First-principles data

Calculations on a neutral H interstitial in Zr4C3Si (space group P63/mmc) (64-atom cell) with r²SCAN-L (remark: doubtful) yield an average DOS within approximately ±0.4 eV of the Fermi level of 0.220 states/eV per atom.
With r²SCAN+SOC, we obtain for Sc3Te2Se2(110) (space group C2/m, No. 12) (11.1 Å slab) an average DOS within approximately ±0.2 eV of the Fermi level of 0.304 states/eV per atom.